* H-Si(110) surface with each top Si atom singly terminated, etch step (*Si)(*SiH)SiCl2 + Cl2(g) → (*SiH)SiCl3 + *SiCl (Cl2 breaking the Si-Si back bond; once the site has reacted with 1 HCl), 1.25 nm² cell: r²SCAN+rVV10 Si-Cl distance at the transition state (a bond that the reaction forms, shorter of two) 3.64 Å, Si-Cl distance at the transition state (a bond that the reaction forms, longer of two) 4.38 Å, Cl-Cl distance at the transition state (a bond that the reaction breaks) 2.02 Å, Si-Si distance at the transition state (a bond that the reaction breaks) 2.69 Å